Simulation summary

Compound & Symmetry & Case & Method & Calculated electronic band gap [eV] & expt. \\
\hline
trigonal SrPb2Te3 & P-3m1 & (10-10) facet, 11.9 Å thick film & HSE & 1.28 & - \\
tetragonal CoPt & I4_1/amd & (001) facet, 9.4 Å thick film & HSE & 0.00 & bulk CoPt (phase not stated): band gap = 0 eV (metallic, no gap) \\
monoclinic Ca2Ni3O8 & C2/m & (110) facet, 5.0 Å thick film & r²SCAN & 0.42 & - \\
tetragonal Sr2MgAu & P4/mmm & (110) facet, 16.1 Å thick film & HSE & 0.00 & - \\
monoclinic Ga6Al2P4SbAs3 & Cm & - & HSE & 1.30 & - \\
La3ZnIn2 & P4/mmm & (101) surface, 10.8 Å film & GGA-PBEsol & 0.00 & - \\
MgHgS2 & - & (010) thin film, thickness: approx. 9 Å, indexing: ordered cell, substitution: Pb for outermost Hg & PBEsol+U & 1.58 & - \\
orthorhombic MgSi2O5 & Cmcm & (001) facet, 14.4 Å thick film & r²SCAN+D3(BJ)-ATM & 4.21 & - \\